Task: estimate the DFT (r2SCAN) result for NbHfC₂ in R-3m.
Answer: basal-plane ρe-ph at 300 K 22.75 micro-ohm cm, c-axis resistivity due to electron-phonon scattering at 300 K 20.05 micro-ohm cm, electron-phonon coupling strength λ 0.637 and average distance an electron travels between collisions at 300 K 5.017 nm

Q: What does DFT (r2SCAN) give for InAgAt₄ in I-4 (under biaxial strain of -0.8% in the (001) plane)?
A: The cell length a is 6.620 angstrom, the c is 12.56 angstrom, the crystal density is 6.411 g/cm³, the mean distance to the closest neighbouring atom is 2.863 angstrom, the d_min(In–first shell) is 2.850 angstrom and the maximum first-shell In–neighbour separation r_max is 2.850 angstrom.

Q: What does DFT (r2SCAN) give for BaP in P-6m2 (remark: without LO-TO splitting)?
A: The top zone-centre optical mode is 332 cm-1.

Task: estimate the hybrid DFT (HSE06) result for YRu2RhB2 in Cmmm.
Answer: D(E) averaged from about 0.2 eV below to about 0.2 eV above EF 0.315 states/eV per atom

Task: estimate the hybrid DFT (HSE06) result for AlIn2Se2S2 in C2/m.
Answer: incompressibility 53 GPa

Q: What does B3LYP give for AlRhZrSr in F-43m?
A: The atomic volume is 20.3 Å^3/atom.

Q: What does DFT-PBEsol give for alpha-cadmium sulfate?
A: The Hill shear modulus is 26.36 GPa, the VRH-averaged elastic modulus E is 69.14 GPa, the isotropic Poisson ratio (VRH) is 0.311, the speed of sound (longitudinal, polycrystalline) is 4.529 km s⁻¹ and the transverse wave speed cT in a polycrystalline solid is 2.370 km s⁻¹.

Q: What does rVV10 give for TiZr₂Te₆ in C2/m?
A: The atomic volume is 30.3 Å^3/atom.